HISS gives Sc₂CoGa (space group P4/mmm, no. 123) a DOS near E_F (about ±0.2 eV) of 0.298 states/eV per atom, a spin polarization near the Fermi level of -1.16 % and a max. atomic spin moment m_s of 1.736 μB.
SCAN+rVV10 gives CsK₂RhO₂ (space group I4/mmm, no. 139) (+3% biaxial strain in the (001) plane, other dimensions held) a max. atomic spin moment m_s of 1.384 μB.
r2SCAN+rVV10 predicts that Ge₄SiC₃ (space group P6̄m2, no. 187) has a formation enthalpy of 1.25 eV per atom.
HISS predicts that Ga₄AlInN₆ (space group Cmmm, no. 65) has a computed smallest valence-to-conduction band gap at the same k-point of 3.523 eV.